Computed values

With r2SCAN meta-GGA, we obtain for orthorhombic Ca5Zn2Sb [Fmmm, No. 69] an a of 11.32 Å, a b-axis length of 11.32 Å and a c of 14.68 Å.
Calculations on iron at the aluminum position (Fe_Al) (11-fold site) in delta-Al3Ni2 (substituted fraction x = 1/18) with r2SCAN meta-GGA yield an a of 3.998 Å, a c of 4.864 Å, a mean dopant-site bond length (CN = 11) of 2.636 Å and a relative change in volume per atom of -0.171 %.
Calculations on silicon at the antimony position (Si_Sb) in tetragonal Pt5SnSb [P4/mmm, No. 123] (substituted fraction x = 1/4) with r2SCAN meta-GGA yield an a of 4.023 Å, a c of 7.444 Å, a mean dopant-site bond length (CN = 8) of 2.520 Å and a relative change in volume per atom of -2.167 %.
Calculations on Sb substituting for Ge in Pd3PtGe2 [C2/c] (1 in 8) with GGA-PBEsol yield an a of 7.593 Å, a b-axis length of 12.69 Å, a c of 5.449 Å, a mean dopant-site bond length (CN = 9) of 2.769 Å and a relative change in volume per atom of 1.246 %.
With r2SCAN meta-GGA, we obtain for cubic TiPdZn2 [F-43m, No. 216] an a of 6.143 Å, a D_calc of 8.169 g/cm^3, an avg. NN distance r_NN of 2.660 Å and a min. internuclear distance of 2.660 Å.
With r2SCAN meta-GGA, we obtain for tetragonal Y2HfN3 [I4/mmm, No. 139] an a of 3.371 Å, a c of 14.23 Å, a D_calc of 8.180 g/cm^3, an avg. NN distance r_NN of 2.291 Å and a min. internuclear distance of 2.238 Å.
Calculations on hexagonal Ni7B3 [P6_3mc, No. 186] with r2SCAN meta-GGA yield an a of 6.921 Å and a c of 4.311 Å.
With r2SCAN meta-GGA, we obtain for nickel at the platinum position (Ni_Pt) in rhombohedral MgPt2Zn2Ga2 [R-3m, No. 166] (substituted fraction x = 1/8) an a of 4.305 Å, a c of 20.48 Å, a mean dopant-site bond length (CN = 11) of 2.657 Å and a relative change in volume per atom of -1.445 %.
With r2SCAN meta-GGA, we obtain for trigonal Sc3Ru2In3 [P31m, No. 157] an a of 7.450 Å and a c of 3.278 Å.
Calculations on zinc at the aluminum position (Zn_Al) (3-fold site) in monoclinic PdAl3 [P2_1/m, No. 11] (substituted fraction x = 1/36) with GGA-PBEsol yield an a of 3.228 Å, a b-axis length of 8.249 Å, a c of 4.942 Å, a mean dopant-site bond length (CN = 3) of 2.661 Å and a relative change in volume per atom of -0.274 %.
Calculations on In substituting for W in WO3 [P-421m] (1 in 8) with r2SCAN meta-GGA yield an a of 7.689 Å, a c of 3.888 Å, a mean dopant-site bond length (CN = 6) of 2.088 Å and a relative change in volume per atom of 3.012 %.
Calculations on manganese at the copper position (Mn_Cu) (site 1 of 4) in hexagonal Cu10Sn3 [P6_3/m, No. 176] (substituted fraction x = 1/20) with r2SCAN meta-GGA yield an a of 7.332 Å, a c of 7.835 Å, a mean dopant-site bond length (CN = 6) of 2.654 Å and a relative change in volume per atom of 1.248 %.
With r2SCAN meta-GGA, we obtain for TaV2C2 [R-3m] an a of 3.020 Å and a c of 21.02 Å.
Calculations on rhombohedral Zr2Ge3SiN8 [R3m, No. 160] with r2SCAN meta-GGA yield an a of 5.941 Å and a c of 15.75 Å.
With r2SCAN meta-GGA, we obtain for monoclinic Y4CNSe2 [P2/m, No. 10] an a of 6.438 Å, a b-axis length of 3.722 Å and a c of 6.850 Å.
With r2SCAN meta-GGA, we obtain for Sb substituting for Fe in FeB [Cmcm] (1 in 12) an a of 2.978 Å, a b-axis length of 7.680 Å, a c of 2.967 Å and a mean dopant-site bond length (CN = 7) of 2.354 Å.